Calculated properties

We ran derived from AMSET without the carriers' screening of phonons (r2SCAN's bands fitted to HSE06's, with spin-orbit coupling), and from the phonons' Boltzmann equation (r2SCAN+rVV10) on Sn3SeS2 [#62] (temperature: 300) and found that its maximum n-type thermoelectric figure of merit at 900 K (κ_L scaled from 300 K) is 1.26.
When CuTlO [#11] is calculated with derived from AMSET without the carriers' screening of phonons (r2SCAN's bands fitted to HSE06's, with spin-orbit coupling), and from the phonons' Boltzmann equation (r2SCAN+U+rVV10), the maximum n-type thermoelectric figure of merit at 900 K (κ_L scaled from 300 K) is 1.25.
We ran derived from AMSET without the carriers' screening of phonons (r2SCAN's bands fitted to HSE06's, with spin-orbit coupling), and from the phonons' Boltzmann equation (r2SCAN+rVV10) on W3Te4Se2 [#15] (temperature: 300) and found that its maximum n-type thermoelectric figure of merit at 900 K (κ_L scaled from 300 K) is 0.89.
We ran derived from AMSET without the carriers' screening of phonons (r2SCAN's bands fitted to HSE06's, with spin-orbit coupling), and from the phonons' Boltzmann equation (r2SCAN+U) on Ca2W3O8 [Cm] and found that its maximum n-type thermoelectric figure of merit at 900 K (κ_L scaled from 300 K) is 0.060.
When TiCu3NaSe4 [#215] (temperature: 300) is calculated with derived from AMSET without the carriers' screening of phonons (r2SCAN's bands fitted to HSE06's, with spin-orbit coupling), and from the phonons' Boltzmann equation (r2SCAN), the maximum n-type thermoelectric figure of merit at 900 K (κ_L scaled from 300 K) is 1.35.
We ran derived from AMSET without the carriers' screening of phonons (r2SCAN's bands fitted to HSE06's, with spin-orbit coupling), and from the phonons' Boltzmann equation (r2SCAN) on Ba3AlN3 [P21/c] (temperature: 300) and found that its maximum n-type thermoelectric figure of merit at 900 K (κ_L scaled from 300 K) is 0.35.
When Cu3AgO2 [#166] (temperature: 300) is calculated with derived from AMSET without the carriers' screening of phonons (r2SCAN's bands fitted to HSE06's, with spin-orbit coupling), and from the phonons' Boltzmann equation (r2SCAN+U), the maximum n-type thermoelectric figure of merit at 900 K (κ_L scaled from 300 K) is 0.97.
When Sn3GeSe4 [Pm] (temperature: 300) is calculated with derived from AMSET without the carriers' screening of phonons (r2SCAN's bands fitted to HSE06's, with spin-orbit coupling), and from the phonons' Boltzmann equation (r2SCAN+rVV10), the maximum n-type thermoelectric figure of merit at 900 K (κ_L scaled from 300 K) is 1.88.
We ran derived from AMSET without the carriers' screening of phonons (r2SCAN's bands fitted to HSE06's, with spin-orbit coupling), and from the phonons' Boltzmann equation (r2SCAN) on Sc2Se3 [Fddd] (temperature: 300) and found that its maximum n-type thermoelectric figure of merit at 900 K (κ_L scaled from 300 K) is 0.63.
We ran derived from AMSET without the carriers' screening of phonons (r2SCAN's bands fitted to HSE06's, with spin-orbit coupling), and from the phonons' Boltzmann equation (r2SCAN+U) on Ni2Tl2O7 [#74] and found that its maximum n-type thermoelectric figure of merit at 900 K (κ_L scaled from 300 K) is 0.46.
When Ag2ZnO2 [C2/c] is calculated with derived from AMSET without the carriers' screening of phonons (r2SCAN's bands fitted to HSE06's, with spin-orbit coupling), and from the phonons' Boltzmann equation (r2SCAN), the maximum n-type thermoelectric figure of merit at 900 K (κ_L scaled from 300 K) is 0.5.
We ran derived from AMSET without the carriers' screening of phonons (r2SCAN's bands fitted to HSE06's, with spin-orbit coupling), and from the phonons' Boltzmann equation (r2SCAN+U) on scheelite-type WPbO4 [#88] (temperature: 300) and found that its maximum n-type thermoelectric figure of merit at 900 K (κ_L scaled from 300 K) is 0.51.
When MoW5Te12 [#189] (temperature: 300) is calculated with derived from AMSET without the carriers' screening of phonons (r2SCAN's bands fitted to HSE06's, with spin-orbit coupling), and from the phonons' Boltzmann equation (r2SCAN+rVV10), the maximum n-type thermoelectric figure of merit at 900 K (κ_L scaled from 300 K) is 0.93.
We ran derived from AMSET without the carriers' screening of phonons (r2SCAN's bands fitted to HSE06's, with spin-orbit coupling), and from the phonons' Boltzmann equation (r2SCAN) on CuAu3O6 [P1] (temperature: 300) and found that its maximum n-type thermoelectric figure of merit at 900 K (κ_L scaled from 300 K) is 0.070.
We ran derived from AMSET without the carriers' screening of phonons (r2SCAN's bands fitted to HSE06's, with spin-orbit coupling), and from the phonons' Boltzmann equation (r2SCAN+rVV10) on rock-salt SrTe [#225] and found that its maximum n-type thermoelectric figure of merit at 900 K (κ_L scaled from 300 K) is 0.31.
We ran derived from AMSET without the carriers' screening of phonons (r2SCAN's bands fitted to HSE06's, with spin-orbit coupling), and from the phonons' Boltzmann equation (r2SCAN) on HfCuTlS3 [#11] (temperature: 300) and found that its maximum n-type thermoelectric figure of merit at 900 K (κ_L scaled from 300 K) is 0.92.